* LiHf2N3 in P63/mmc, no. 194: r2SCAN density 8.77 g/cm³, crystal binding energy relative to isolated atoms 6.41 eV/atom
* Hf3Ni2Si3 in Cmcm, no. 63: r2SCAN density 10.18 g/cm³, signed distance to the hull of all other phases (positive above) 0 meV/atom, crystal binding energy relative to isolated atoms 6.23 eV/atom, density of states at the Fermi level 0.40 per eV per atom; vs lab value: density = 9.97 g/cm³ (orthorhombic, X-ray density, X-ray diffraction)
* ZnSnSbP in Cc, no. 9: r2SCAN+rVV10 density 5.31 g/cm³, signed distance to the hull of all other phases (positive above) 24 meV/atom, crystal binding energy relative to isolated atoms 3.02 eV/atom
* NaY2S3 in P-3m1, no. 164: r2SCAN density 3.73 g/cm³, signed distance to the hull of all other phases (positive above) 11 meV/atom, crystal binding energy relative to isolated atoms 5.21 eV/atom, density of states at the Fermi level 0.22 per eV per atom
* YRu2Si2 in P4/nmm, no. 129: r2SCAN density 6.96 g/cm³, crystal binding energy relative to isolated atoms 6.04 eV/atom, density of states at the Fermi level 0.558 per eV per atom
* HfO2 in R-3: SCAN density 9.49 g/cm³; vs lab value: HfO2 (phase not stated): density = 10.2 g/cm³
* Ni5PtZn2 in I4/mmm, no. 139: BEEF-vdW density 10.31 g/cm³, signed distance to the hull of all other phases (positive above) 50 meV/atom, density of states at the Fermi level 0.80 per eV per atom
* Cu3Sn2Sb2 in P-3m1: r2SCAN density 7.77 g/cm³, crystal binding energy relative to isolated atoms 3.27 eV/atom, density of states at the Fermi level 0.37 per eV per atom
* K5Mo4SbO16 in C2/c, no. 15: r2SCAN density 3.65 g/cm³, signed distance to the hull of all other phases (positive above) 8 meV/atom, crystal binding energy relative to isolated atoms 5.05 eV/atom
* Ti4O5 in I4/m, no. 87: r2SCAN density 5.00 g/cm³, signed distance to the hull of all other phases (positive above) 56 meV/atom, crystal binding energy relative to isolated atoms 6.61 eV/atom, density of states at the Fermi level 0.39 per eV per atom
* Mn2Rh2Sb in P4/nmm, no. 129: PBEsol density 9.54 g/cm³, density of states at the Fermi level 0.62 per eV per atom
* WNiPd in Pmmn: r2SCAN density 14.26 g/cm³, signed distance to the hull of all other phases (positive above) 64 meV/atom, crystal binding energy relative to isolated atoms 5.58 eV/atom, density of states at the Fermi level 0.55 per eV per atom